{"formula": "single zinc adatom at an A-type step, with its square microfacet, on Rh(111)", "xc": "transition-state theory on RPBE with PBEsol's prefactor", "remark": "the same calculation in r2SCAN+rVV10 missed its lab check on barriers", "rate constant k(25 °C) per path for terrace hops [s⁻¹]": 6e+10}
{"formula": "a single Mn adatom at a B step (with a triangular microfacet) of Ru(0001)", "xc": "transition-state theory on RPBE with PBEsol's prefactor", "remark": "the same calculation in r2SCAN+rVV10 missed its lab check on barriers; only a scale, as the barrier is under 3 kT", "rate constant k(400 °C) per path for terrace hops [s⁻¹]": 1.6e+11}
{"formula": "isolated W(ads) at step B (triangular microfacet) of Ir(111)", "xc": "transition-state theory on PBEsol with r2SCAN+rVV10's prefactor", "remark": "the same calculation in r2SCAN+rVV10 missed its lab check on barriers; the adatom is metastable, as it's lower once it enters or rearranges the surface", "rate constant k(25 °C) per path for terrace hops [s⁻¹]": 20, "rate constant k(100 °C) per path for terrace hops [s⁻¹]": 3500, "rate constant k(250 °C) per path for terrace hops [s⁻¹]": 1.3e+06, "rate constant k(400 °C) per path for terrace hops [s⁻¹]": 3.3e+07}
{"formula": "a single Ni adatom at a B step (with a triangular microfacet) of Hf(0001)", "xc": "transition-state theory on r2SCAN+rVV10 with PBEsol's prefactor", "remark": "this method missed its lab check on barriers; the program warned about an electronic state; the slab's magnetism may be an artefact; only a scale, as the barrier is under 3 kT", "rate constant k(400 °C) per path for terrace hops [s⁻¹]": 1.4e+11}
{"formula": "single tantalum adatom at an A-type step, with its square microfacet, on Pt(111)", "xc": "transition-state theory on RPBE with PBEsol's prefactor", "remark": "the same calculation in r2SCAN+rVV10 missed its lab check on barriers; the adatom is metastable, as it's lower once it enters or rearranges the surface; only a scale, as the barrier is under 3 kT", "rate constant k(100 °C) per path for terrace hops [s⁻¹]": 2.2e+11, "rate constant k(250 °C) per path for terrace hops [s⁻¹]": 4.7e+11, "rate constant k(400 °C) per path for terrace hops [s⁻¹]": 7.2e+11}